Simulation summary

Q: What does r²SCAN, static, by perturbation theory give for Hg1 Na2 Si1 Te4 [I-4]?
A: The powder-averaged static SHG coefficient is 48.33 pm/V and the largest static nonlinear optical coefficient d for parallel polarisations is 66.03 pm/V.